First-principles data

monoclinic ZrO2 (space group P2_1/c), strontium substituting for zirconium next to germanium substituting for zirconium, charge -1, spin 1/2, about C1 symmetry, nucleus: Zr with 7 O at 2.07 to 2.21 Å, 2.16 Å from the atom with the most spin by DD-PBE0 on HSE06 geometries (remark: this charge is never the stable one; the sign means little, as η is near 1) → quadrupole coupling eQVzz/h of ⁹¹Zr -23.8 MHz